Simulation summary

Si3Ge (P-4m2) with P on 1.04% of the Si sites (3.8×10²⁰ cm⁻³) (ordered alloy, periodic array of neutral dopants, site beside 4 Si, at the undoped r2SCAN lattice, a competing form, moved to the site beside 2 Si and 2 Ge, site symmetry mm2) was studied in DFT-r2SCAN (remark: not checked against measurements), where its energy relative to the preferred form with site symmetry -42m equals 0.01 eV, its mean nearest-neighbor distance of P equals 2.383 Å, its shortest nearest-neighbor distance of P equals 2.346 Å, its longest nearest-neighbor distance of P equals 2.421 Å and its displacement of P from the lattice site equals 0.01 Å.